r²SCAN+rVV10 gives the (102) surface of monoclinic Ba2Sr2AsPH2 (#4) a valence band maximum below the vacuum level of 3.2 eV.
hybrid DFT (HSE06) gives orthorhombic AlV3O6F2 (#25) an enthalpy of formation of -2.9 eV/atom.
r²SCAN+U predicts that trigonal Pt2TiO6 (#162) has a magnetic moment of 0.0 μB per atom.
DD-RSH-CAM with spin-orbit coupling gives tetragonal GaAlO3 (#119) a theoretical energy by which the lowest direct gap exceeds the band gap with the DD-RSH-CAM functional of 0.30 eV.
r²SCAN+rVV10 gives the (01-12) surface of rhombohedral Ag3BiO3 (#161) a γ_surf of 0.8 J m-2.
DFT (r2SCAN) gives cubic Dy11Mn12C18 (#217) (remark: 4f moments left out; the magnetic order is undecided) a magnetic moment of 0.1 μB per atom.
DFT (r2SCAN) gives Mg2Ge3O8 (P63mc) (temperature: 300) a c-axis lattice thermal conductivity at room temperature from the Boltzmann transport equation with r2SCAN of 9.31 W/m-K.
r²SCAN+rVV10 predicts that AgAlTe2 (P-4m2) has a crystal density of 5.36 g cm⁻³ and an energy of cohesion of 3.35 eV/atom.
DFT (r2SCAN) predicts that triclinic Ge2W3O13 (#1) has a bulk modulus of 42 GPa.
DFT (r2SCAN) predicts that tetragonal TiN3 (#129) has a shear modulus μ of 36 GPa and an elastic modulus (E) of 86 GPa.
hybrid DFT (HSE06) predicts that rhombohedral AgScSe2 (#160) has a theoretical Eg (direct) of 2.45 eV.
r²SCAN+rVV10 with independent particles and G0W0's gap, at 589 nm predicts that triclinic KB3S5 (#1) (gap: G0W0, wavelength: 589, thickness: 500) has a refractive index at 589 nm (for photon energies below the direct gap) of 2.09 and a birefringence at 589 nm (if below the direct band gap) of 0.314.